Computed values

## Ca2FeN2 in C2/m, (001) surface, ending in Fe over N, from the bulk band edges
HSE06 results
ionization potential (IP): 3.45 eV

## Ba<sub>2</sub>ZnAs<sub>2</sub> in Ibam, No. 72, (011) surface, terminated by As over Ba, from the bulk band edges
HSE06 results
ionization potential (IP): 3.71 eV

## CrN<sub>2</sub> in P6<sub>3</sub>/mmc, No. 194, (10-12) surface, terminated by CrN<sub>2</sub> over CrN<sub>2</sub>, from the bulk band edges
HSE06 results
ionization potential (IP): 4.89 eV

## NdHO in P4/nmm, No. 129, (100) surface, terminated by HO over 2 Nd, from the bulk band edges
r²SCAN results
remark: 4f levels left out
ionization potential (IP): 4.31 eV

## (211) Ru4CeP12 surface in No. 204, outermost layer a half layer of P, subsurface P and CeRu2, from the bulk band edges
r²SCAN results
ionization potential (IP): 4.42 eV

## Ca<sub>4</sub>GeSi in R-3m, No. 166, (0001) surface, terminated by Ca over Ge, from the bulk band edges
r²SCAN results
ionization potential (IP): 2.97 eV

## weberite-type Na<sub>2</sub>NiCrF<sub>7</sub>, (010) surface, terminated by Na (out of NaNiF) over 2 F, from the bulk band edges
r²SCAN+U results
ionization potential (IP): 5.24 eV

## Mg2SiO4 in P-3m1, (0001) surface, ending in half a plane of Mg over O, from the bulk band edges
HSE06 results
ionization potential (IP): 5.27 eV

## Rb2Ag(SCN)3 in P21/c, (001) surface, ending in S over Ag, from the bulk band edges
r²SCAN results
ionization potential (IP): 5.52 eV

## Rb2GeS3 in C2/m, (20-1) surface, ending in Rb over S, from the bulk band edges
r²SCAN+rVV10 results
ionization potential (IP): 4.66 eV

## defect chalcopyrite ZnGa<sub>2</sub>Te<sub>4</sub>, (001) surface, terminated by half a layer of Ga over 2 Te, from the bulk band edges
r²SCAN+rVV10 results
ionization potential (IP): 5.11 eV

## PdSe<sub>2</sub> in C2/c, No. 15, (100) surface, terminated by Se over Pd, from the bulk band edges
r²SCAN results
ionization potential (IP): 5.74 eV